Calculated properties

r²SCAN with a full core hole gives an O atom (neighbours Ga at 1.75 Å (which has 3 O), In at 2.15 Å (5 O), In at 2.26 Å (7 O); 2.79 Å from the defect) at an O vacancy (charge +2; the missing O was bonded to 2 Ga; nearest metals Ga at 2.2 Å, Ga at 2.7 Å, Ga at 2.9 Å, In at 3.4 Å and In at 3.5 Å) in amorphous In-Ga mixed oxide with a molar In-to-Ga ratio of 1:2 (broadened by 1 eV, energy scale aligned to the experimental peak of ZnO) (remark: not checked against measurements; a learned potential made the glass) a peak absorption cross section at the oxygen K edge (1st peak out of 5) of 0.86 Mb, a σ$_{abs}$ at O K-edge peak 2 of 5 of 0.85 Mb, an absolute height of the 3rd of 5 oxygen K-edge absorption peaks of 0.54 Mb, an oxygen K-edge X-ray absorption cross section at peak 4 of 5 of 0.70 Mb and an oxygen K-edge X-ray absorption cross section at peak 5 of 5 of 0.42 Mb.

binary-encounter-Bethe (BEB) theory on G0W0 levels//ωB97X-D3(BJ) predicts that gaseous BH(OMe)2 (name: dimethoxyborane) (remark: not checked against measurements) has an electron kinetic energy at the ionisation cross-section peak (E$_{peak}$) of 83 eV.

G0W0@ωB97X-D3(BJ)//ωB97X-D3(BJ) gives gaseous MoF5(NHtBu) (name: (tert-butylamido)pentafluoromolybdenum) (remark: not checked against measurements) a BE of occupied level 25 (levels counted from the highest, degeneracies grouped) of 35.6 eV and a BE of occupied level 26 (levels counted from the highest, degeneracies grouped) of 36.5 eV.

DFT-PBEsol predicts that interstitial Ca in wurtzite BeO (P63mc) (in the lowest form on its migration path) (remark: depends on the cell's size; not checked against measurements) has a minimum principal component of the elastic dipole tensor, charge state +2, Fermi level at the valence band maximum (positive for expansion) of 26.5 eV, a median eigenvalue of P$_{ij}$ for q = +2 and E$_{F}$ = E$_{v}$ (positive = lattice expansion) of 28.5 eV and a maximum eigenvalue of the elastic dipole tensor P$_{ij}$ for q = +2 and E$_{F}$ = E$_{VBM}$ (positive = expansive) of 39.7 eV.

DFT-PBEsol predicts that the band of the O-H stretch of OH bonded to Ga (the lower in wavenumber of 2 such; one mode per cell) at the reacting site after the step O-GaMe2* + H2O → O-GaMe(OH)* + CH4 (earlier: GaMe3 binds at O-H and loses Me as CH4) on amorphous InGaZnO$_{4}$ slab bearing 6.9 OH per square nanometer of surface (cell area 1.2 nm²) (remark: one small patch, and a learned potential made the glass; the product may have lower forms) has an average bond length for the stretching mode of 0.978 angstrom.

DD-RSH-CAM predicts that Be substituting for Al in ordered AlSb$_{0.125}$As$_{0.875}$ (F-43m) (ordered alloy, 16e site, first shell of 3 As and 1 Sb atoms, mean neighbour distance 2.49 Å) has a closest beryllium–arsenic distance, charge state 0 of 2.28 angstrom, a displacement of Be from the lattice site in charge state 0 of 0.09 angstrom, a closest beryllium–arsenic distance, charge state -1 of 2.30 angstrom and a displacement of Be from the lattice site in charge state -1 of 0.02 angstrom.

DFT-r2SCAN predicts that a Ga atom (bonded to 4 O; 3.69 Å from the defect) at an O vacancy holding two H (charge 0; as two H on metals; the missing O was bonded to 2 In and 2 Zn; nearest metals In at 2.2 Å, In at 2.2 Å, Zn at 2.4 Å, Zn at 3.1 Å and Zn at 3.1 Å) in a-InGaZnO (In:Ga:Zn = 2:1:3) (remark: not checked against measurements; a learned potential made the glass; with the core hole its sign may differ) has a Ga 1s binding energy shift without final-state effects, relative to the Ga average in the defect-free film of -0.15 eV and a Ga 1s binding energy shift without final-state effects, relative to the same atom in the absence of the defect of -0.04 eV.

r²SCAN with half a core hole predicts that an O atom (neighbours Ga at 1.87 Å (which has 4 O), Zn at 1.96 Å (4 O), Zn at 2.04 Å (5 O), Zn at 2.08 Å (4 O)) in amorphous In-Ga-Zn oxide (In:Ga:Zn = 5:1:3) (defect-free, quenched sample 5, 1 eV broadening, energy scale calibrated to ZnO's measured peak) (remark: not checked against measurements; a learned potential made the glass) has a peak absorption cross section at the oxygen K edge (1st peak out of 2) of 1.56 Mb and a σ$_{abs}$ at O K-edge peak 2 of 2 of 0.52 Mb.

RPBE//rev-vdW-DF2 gives AlH(CH$_{3}$) adsorbed on the PF$_{3}$-precovered Al-terminated RuAl(100) surface (1.9 PF$_{3}$/nm²) (surface cell area 1.07 nm²) (remark: the same calculation in rev-vdW-DF2 missed its lab check on clean surfaces) a formation energy relative to Al(s) and CH$_{4}$(g) of 0.26 eV and a ΔΔE_ads vs. clean surface (positive = weaker binding) of -0.28 eV.

DFT-HSE06 predicts that a W interstitial in baddeleyite-type hafnium(IV) oxide (charge-state-specific ground-state geometry) (remark: not checked against measurements) has an Ω$_{rel}$ for q = +1 with E$_{F}$ at the valence-band maximum of 15.9 Å³ and a V$_{rel}$ (q = +1, E$_{F}$ = CBM) of 16.0 Å³.

harmonic transition-state theory on optB88-vdW//rev-vdW-DF2 predicts that the reaction AlCl* → Al* + Cl* on Al/Rh-terminated RhAl(110) precovered with 5.9 Cl per nm² (1.01 nm² cell) (remark: the same calculation in rev-vdW-DF2 missed its lab check on clean surfaces' barriers; an adsorbed state may be short-lived; only an estimate, as no saddle converged) has a log10 of the rate constant of the forward reaction in s⁻¹ at 200 °C of -2.4, a log10 of the rate constant of the forward reaction in s⁻¹ at 300 °C of 0.2, a log10 of the rate constant of the forward reaction in s⁻¹ at 400 °C of 2.0 and a log10 of the backward rate constant in site⁻¹ s⁻¹ at 300 °C and unit coverages of 12.1.

transition-state theory on r²SCAN+rVV10 predicts that the reaction N-H* + SiMe(OMe)3 → N-SiMe(OMe)2* + MeOH (first ligand exchange) on β-Si$_{3}$N$_{4}$(0001) slab with 6.0 NH$_{2}$ and 6.0 NH surface sites per nm² (1.50 nm² supercell) (remark: this method missed its lab check on barriers; a higher saddle may lie on the way) has a base-10 log of the elementary-step rate constant, in s⁻¹, from the adsorbed initial state at 100 °C of -2.1, a base-10 log of the elementary-step rate constant, in s⁻¹, from the adsorbed initial state at 200 °C of 0.8, a base-10 log of the elementary-step rate constant, in s⁻¹, from the adsorbed initial state at 300 °C of 2.6 and a base-10 log of the elementary-step rate constant, in s⁻¹, from the adsorbed initial state at 400 °C of 4.0.

rev-vdW-DF2 on r²SCAN+rVV10 geometries predicts that the reaction Hf-O + H2 → Hf-H + H-O of one molecule with one Hf-O bond in amorphous Hf$_{2}$Si$_{2}$O$_{5}$N$_{2}$ network (at one 1.96 Å bond picked for a low transition state, with the attacked Hf bonded to 4 O and 2 N, and the leaving O to 1 Si and 1 Hf at an angle of 131° to the bond) (remark: not checked against measurements; a learned potential made the glass; the search is unsure in glasses with a metal) has an energy of the pre-reaction complex relative to the gas-phase molecule and the bare glass of 0.36 eV.

PBE0-D3(BJ)/SMD//B3LYP-D4 gives the aqueous oxidation of the Si-H bond of Si(CH3)3-H (a cluster model of hydrogen-rich SiC or SiCO) by HO2⁻ (3 extra explicit H2O, [etchant] = 1 M, multistep oxidation pathway) (remark: this method missed its lab check) a largest free energy barrier at 25 °C measured from the reactants or any preceding minimum of 104.8 kJ/mol and a lg(k/s⁻¹) per bond from Eyring theory at 25 °C and c(etchant) = 1 mol/L of -5.6.

ωB97M-V/C-PCM//B3LYP-D4 predicts that the aqueous cleavage of the Si-N bond of Si(OSiH3)(NH2)2-NHSiH3 (a cluster model of silicon oxynitride) by HO2⁻ (keeping its O-O bond) (1 M etchant, 3 more waters treated explicitly, associative channel) (remark: this method missed its lab check) has a ΔG(separated reactants → reactant complex) at 25 °C of 18.3 kJ/mol, a free energy of the Si–O bond-forming transition state TS1 relative to the isolated reactants at 25 °C of 37.7 kJ/mol, a Gibbs free energy of the first intermediate (adduct) relative to the separated reactants at 25 °C of 7.7 kJ/mol, a Gibbs free energy of the second intermediate (adduct) relative to the separated reactants at 25 °C of 49.6 kJ/mol, a Gibbs free energy of TS3 (Si-N bond cleavage) relative to the separated reactants at 25 °C of 49.7 kJ/mol and a Gibbs free energy change from the separated reactants to the product complex at 25 °C of -3.5 kJ/mol.

r²SCAN-D4/SMD//B3LYP-D4 predicts that the Ge–H bond of the Ge cluster Ge(GeH$_{3}$)$_{3}$–H oxidized by aqueous H$_{2}$O$_{2}$ in the presence of HCl (3 extra explicit H2O, preassociated etchant at 1 mol/L, concerted oxidation) (remark: this method missed its lab check; ωB97M-V's barriers for Ge and SiGe are far above those from measured etch rates) has a largest free energy barrier at 25 °C measured from the reactants or any preceding minimum of 73.0 kJ/mol and a log10(k$_{Eyring}$/s⁻¹) per bond at 25 °C with 1 mol/L pre-associated etchant of 0.0.

TASK predicts that interstitial-type O defect near the boundary of non-crystalline HfO$_{2}$ on non-crystalline InGa$_{3}$Zn$_{2}$O$_{8}$ (6.3 Å into the amorphous InGa3Zn2O8 from interface 1, bonded to 1 Ga + 1 O at charge +1, bonded to 1 Ga + 1 In + 2 Zn at charge -2) (remark: one site in one model; the glass itself may hold the carrier; the same calculation in HSE06 missed its lab check) has a +1/0 trap level above the valence band edge of amorphous InGa$_{3}$Zn$_{2}$O$_{8}$ of 0.32 eV.

HISS + one-dimensional multiphonon theory with HSE06 coupling gives an O vacancy neighboring Al substituting for Ga in monoclinic gallium sesquioxide (3 Ga around the O site (mean 1.91 Å) and 6 O around the Ga site (mean 2.00 Å), M = 0 μ_B for charge +2, 1 μ_B for charge +1, charge +2 in its metastable form) (remark: one charge is never the lowest (negative U); the pair isn't bound at some charges; one vibration describes it poorly; from an extrapolated curve; other routes probably dominate; near or past the s-wave limit, so it only shows fast capture; such values missed their lab check badly, and real capture can be far faster) a direct nonradiative multiphonon electron capture cross section at T = 300 K, initial charge state +2 of 7.4e-13 cm².

G0W0@ωB97X-D3(BJ)//ωB97X-D3(BJ) gives gaseous PbF3 (name: lead trifluoride) (remark: not checked against measurements) a BE of occupied level 7 (levels counted from the highest, degeneracies grouped) of 18.2 eV, a BE of occupied level 8 (levels counted from the highest, degeneracies grouped) of 19.0 eV, a BE of occupied level 9 (levels counted from the highest, degeneracies grouped) of 35.2 eV and a BE of occupied level 10 (levels counted from the highest, degeneracies grouped) of 35.9 eV.

HISS gives H interstitial in the interfacial region of amorphous SiO$_{2}$ on the (010) surface of β-Ga$_{2}$O$_{3}$ (2.1 Å into the β-Ga2O3 from interface 2, bonded to 1 O at charge +1, bonded to 1 O at charge -1) (remark: one site in one model; the H stays a proton, with its electrons on the stack's own atoms; the same calculation in HSE06 missed its lab check) a Fermi-level position of the +1/-1 charge-state crossover above the β-Ga$_{2}$O$_{3}$ VBM of 5.13 eV.

DFT-HSE06 predicts that interstitial H in MgZnSe2 (P-4m2) (an ordered alloy) (remark: a lower state may be missing) has a highest stable charge q of 1 e and a q$_{min}$ (lowest stable charge state) of -1 e.

DD-PBE0 on r²SCAN geometries predicts that an extra Ni atom in amorphous La2Hf2O7 (charge 0, mean over cells) (remark: not checked against measurements; a learned potential made the glass; an electronic state is unsure) has an energy barrier to migrate 10 Å from the most stable site of 1.61 eV.

r²SCAN+rVV10 predicts that antipolar orthorhombic (Pbca) HfO2 with Ce on 12.5% of the cation sites (clamped to the polar phase's (111) plane at +2% biaxial strain, in its own lowest orientation, one quasi-random Hf28Ce4O64 cell) has a V/N$_{cation}$ of 34.80 Å³ and an average in-plane normal stress, (σ$_{1}$ + σ$_{2}$)/2, tension positive of 8.2 GPa.

DFT-r2SCAN gives interstitial H in amorphous In-Sn-Zn oxide (In:Sn:Zn = 1:1:1) (charge -1, as a hydroxyl whose O is bonded to Zn at 2.06 Å, In at 2.20 Å, In at 2.46 Å, with the next O 1.88 Å from H) (remark: a learned potential made the glass; this method's wavenumbers just missed their lab check) an O-H stretching frequency in the harmonic approximation of 3436 cm⁻¹, an oxygen–hydrogen bond length of 0.981 angstrom and a Bader charge on H of 0.61 e.